Crystal  Case  Functional  Remark  Result
clean β-Ga2O3(010) surface  Si atom (in SiH2; bonded to 2 H, and to 2 O of the surface) of reacted SiH2Cl2 (split into SiH2 (on O) and 2 × Cl (on Ga)), at a coverage of 0.73/nm²  HSE06 ΔSCF on r2SCAN+rVV10 geometries  its lab check passed, but had no case like this; the surface is metastable, as it has a lower form; other products may be lower  core-level Si 2p3/2 binding energy (from the vacuum level of the adsorbate-free surface, calibrated to one measured line) 108.00 eV
a-Si3N4 with 4.3 F/nm² and 4.3 NH/nm²  surface Si atom (bonded to 4 N, and to N of the adsorbate; 1.5 Å below the adsorbate-free surface's top heavy atom) beside intact adsorbed pyridine, at a coverage of 0.86/nm²  HSE06 ΔSCF on r2SCAN+rVV10 geometries  its lab check passed, but had no case like this; one small patch, and a learned potential made the glass; the surface is metastable, as it has a lower form  core-level Si 2p3/2 binding energy (from the vacuum level of the adsorbate-free surface, calibrated to one measured line) 107.22 eV; core-level Si 2p3/2 binding-energy shift (relative to the substrate's own line) 0.13 eV
(101) face of alpha-cristobalite (SiO2) bearing 4.9 fluorine atoms per square nanometer  surface Si atom (bonded to 3 O and F, and to O of the adsorbate; 1.3 Å below the adsorbate-free surface's top heavy atom) beside intact adsorbed AlMe2(OiPr), at a coverage of 0.61/nm²  HSE06 ΔSCF on r2SCAN+rVV10 geometries  its lab check passed, but had no case like this  core-level Si 2p3/2 binding energy (from the vacuum level of the adsorbate-free surface, calibrated to one measured line) 109.99 eV; core-level Si 2p3/2 binding-energy shift (relative to the substrate's own line) 0.15 eV
pristine (010) facet of Pnma NiSi (smallest lattice constant b)  Si atom (bonded to 3 H and N, and to 2 Ni of the surface) of intact adsorbed SiH3(NMe2), at a coverage of 0.89/nm²  PBEsol ΔSCF on r2SCAN+rVV10 geometries  its lab check passed, but had no case like this; the thin slab distorts; the surface is metastable, as it has a lower form  core-level Si 2p3/2 binding energy (from the Fermi level, calibrated to one measured line) 101.02 eV; core-level Si 2p3/2 binding-energy shift (relative to the substrate's own line) 1.25 eV
H-covered Si(100)-p(2×1) with all dimers doubly occupied (one H per dimer Si)  surface Si atom (bonded to 3 Si, and to Ni of the adsorbate; 0.1 Å below the adsorbate-free surface's top heavy atom) beside the adsorbed product of the step Si-H* + Ni(acac)2 → Si-Ni(acac)* + Hacac, at a coverage of 0.85/nm²  PBEsol ΔSCF on r2SCAN+rVV10 geometries  its lab check passed, but had no case like this; the product may have lower forms  core-level Si 2p3/2 binding energy (from the vacuum level of the adsorbate-free surface, calibrated to one measured line) 103.95 eV; core-level Si 2p3/2 binding-energy shift (relative to the substrate's own line) -0.04 eV
bare monoclinic ZrO2(-111)  Si atom (bonded to 2 H and 2 N, and to O of the surface) of intact adsorbed SiH2(NHtBu)2, coverage 0.75 per nm²  PBEsol ΔSCF on r2SCAN+rVV10 geometries  its lab check passed, but had no case like this  core-level Si 2p3/2 binding energy (from the vacuum level of the adsorbate-free surface, calibrated to one measured line) 106.43 eV
bare InP(110)  Si atom (in Cl5Si2; bonded to 2 Cl and Si, and to P of the surface) of reacted Si2Cl6 (split into Cl5Si2 (on P) and Cl (on In)), coverage 0.68 per nm²  HSE06 ΔSCF on r2SCAN+rVV10 geometries  its lab check passed, but had no case like this; other products may be lower  core-level Si 2p3/2 binding energy (from the vacuum level of the adsorbate-free surface, calibrated to one measured line) 107.17 eV
clean CoSi2(111) surface with Si–Co–Si trilayer termination  surface Si atom (bonded to 3 Co and 3 Si, and to Cl of the adsorbate; 0.1 Å below the adsorbate-free surface's top heavy atom; one of 3 alike) beside reacted SnCl4 (split into Cl2Sn (on Co and Si) and 2 × Cl (on Co and Si)), at a coverage of 0.91/nm²  RPBE ΔSCF on r2SCAN+rVV10 geometries  its lab check passed, but had no case like this; other products may be lower  core-level Si 2p3/2 binding energy (from the Fermi level, calibrated to one measured line) 99.75 eV; core-level Si 2p3/2 binding-energy shift (relative to the substrate's own line) 0.25 eV